When Br6Rb2Zr (Fm-3m) is calculated with r²SCAN+rVV10 (remark: without LO-TO splitting), the highest phonon wavenumber at q = 0 (without LO–TO splitting) is 231 cm⁻¹.
When Br5Rb (P6_3/mmc) is calculated with r²SCAN+rVV10 (remark: without LO-TO splitting), the highest phonon wavenumber at q = 0 (without LO–TO splitting) is 262 cm⁻¹.
We ran r²SCAN+rVV10 on ZnAl2SiP4 (Pmn21) (remark: without LO-TO splitting) and found that its highest phonon wavenumber at q = 0 (without LO–TO splitting) is 487 cm⁻¹.
When B2KNbO6 (Pmn2_1) is calculated with r2SCAN meta-GGA (remark: without LO-TO splitting), the highest phonon wavenumber at q = 0 (without LO–TO splitting) is 1507 cm⁻¹.